Simulation summary

Q: What does r2SCAN give for N on O's site near the interface of amorphous Al2O3 on β-Ga2O3(-201) (1.1 Å from interface 1 on the β-Ga$_{2}$O$_{3}$ side) (remark: one site in one model; the same calculation in HSE06 missed its lab check)?
A: The (+1/0) charge-state transition level above the valence-band edge of β-Ga$_{2}$O$_{3}$ is 0.48 eV and the (0/-1) charge-state transition level above the valence-band edge of β-Ga$_{2}$O$_{3}$ is 2.16 eV.